Simulation summary

formula, system, method, remark, stable charge with the Fermi level at the VBM of amorphous HfO2 [e], stable charge with the Fermi level at the CBM of amorphous HfO2 [e]
"near-interfacial V_O defect with one H atom added, a-HfO₂ on a-SiO₂", 2.7 Å into the amorphous HfO2 from interface 1, TASK, one site in one model; shallow levels aren't counted; the passivant doesn't stay bonded at the defect; a nearby site is lower; a lower state of another sort isn't counted; includes a wider rearrangement of the stack, 3, -1
oxygen interstitial near the heterointerface of an amorphous HfO₂ film on amorphous Al₂O₃, "0.9 Å into the amorphous HfO2 from interface 1, bonded to 1 Hf + 1 O at charge +2, bonded to 2 Al + 1 Hf at charge -2", HISS, one site in one model; shallow levels aren't counted; includes a wider rearrangement of the stack; its depth differs with its charge, 2, -2